compound & space group & functional & density of states N(E) averaged over approximately E$_{F}$ ± 0.4 eV [states/eV per atom] \\
\hline
tetragonal C1 Si3 & P$\bar{4}$m2 & GGA-PBE & 0.128 \\